We ran r²SCAN on YNi2Ga3 (P6/mmm) and found that its mean Y Bader volume is 15.3 Å3, its mean Ni Bader volume is 14.7 Å3 and its mean Ga Bader volume is 16.0 Å3.

We ran r2SCAN+rVV10 on PbZrO3 (R-3) and found that its mean Pb Bader volume is 24.7 Å3, its mean Zr Bader volume is 10.1 Å3 and its mean O Bader volume is 15.6 Å3.

When CePH (P63/mmc) is calculated with r²SCAN, the mean Ce Bader volume is 18.1 Å3, the mean P Bader volume is 23.9 Å3 and the mean H Bader volume is 6.6 Å3.

When TlYbI3 (Cmcm) is calculated with r2SCAN+rVV10, the mean Tl Bader volume is 32.2 Å3, the mean Yb Bader volume is 17.9 Å3 and the mean I Bader volume is 47.4 Å3.

We ran r²SCAN on Y2Zn7Ga (P-4m2) and found that its mean Y Bader volume is 16.7 Å3, its mean Zn Bader volume is 17.8 Å3 and its mean Ga Bader volume is 19.1 Å3.

We ran r²SCAN on MgCr2V2S8 (Imm2) and found that its mean Mg Bader volume is 6.1 Å3, its mean Cr Bader volume is 9.7 Å3, its mean V Bader volume is 9.1 Å3 and its mean S Bader volume is 25.1 Å3.

When LaYTe2 (R3m) is calculated with r2SCAN+rVV10, the mean La Bader volume is 27.4 Å3, the mean Y Bader volume is 17.0 Å3 and the mean Te Bader volume is 40.7 Å3.

We ran r2SCAN+rVV10 on RbThS2F (P21/m) and found that its mean Rb Bader volume is 28.1 Å3, its mean Th Bader volume is 20.8 Å3, its mean S Bader volume is 36.8 Å3 and its mean F Bader volume is 18.2 Å3.

When Ag3Sn2Ge3P6 (I-43m) is calculated with r²SCAN, the mean Ag Bader volume is 19.4 Å3, the mean Sn Bader volume is 23.0 Å3, the mean Ge Bader volume is 16.3 Å3 and the mean P Bader volume is 23.3 Å3.

When KGaBr3 (P21/m) is calculated with r2SCAN+rVV10, the mean K Bader volume is 22.2 Å3, the mean Ga Bader volume is 16.7 Å3 and the mean Br Bader volume is 42.7 Å3.

We ran r²SCAN on Zr3AuP (Cmcm) and found that its mean Zr Bader volume is 16.5 Å3, its mean Au Bader volume is 30.2 Å3 and its mean P Bader volume is 23.4 Å3.

When CrTi3Te8 (R-3m) is calculated with r2SCAN+rVV10, the mean Cr Bader volume is 12.0 Å3, the mean Ti Bader volume is 10.8 Å3 and the mean Te Bader volume is 36.3 Å3.